DFT results

Calculations on a vacancy of Hf next to a vacancy of O in monoclinic HfO2 (space group P21/c) (charge -1, spin 1/2, on the O site with 3 Hf at a mean 2.08 Å, about C1 symmetry, nucleus: O with 4 Hf at 2.14 to 2.26 Å, 2.74 Å from the atom with the most spin) with HSE06 (remark: this charge is never the stable one) yield a ¹⁷O HFC principal value Aii (lowest in magnitude) of -2.28 MHz, an oxygen-17 hyperfine interaction tensor eigenvalue with the middle absolute value of -2.31 MHz, a ¹⁷O HFC principal value Aii (greatest in magnitude) of -12.8 MHz and a core contribution to the ¹⁷O Fermi contact term of 2.59 MHz.
With HSE06, we obtain for interstitial O next to interstitial O in alpha-quartz SiO2 (space group P3221) (charge -1, spin 1/2, about C1 symmetry, nucleus: O with 1 O at 1.31 Å and 1 Si at 1.97 Å, part of the defect, 1.31 Å from the atom with the most spin) a ¹⁷O HFC principal value Aii (lowest in magnitude) of 36.5 MHz, an oxygen-17 hyperfine interaction tensor eigenvalue with the middle absolute value of 40.5 MHz, a ¹⁷O HFC principal value Aii (greatest in magnitude) of -198 MHz and a core contribution to the ¹⁷O Fermi contact term of 64.5 MHz.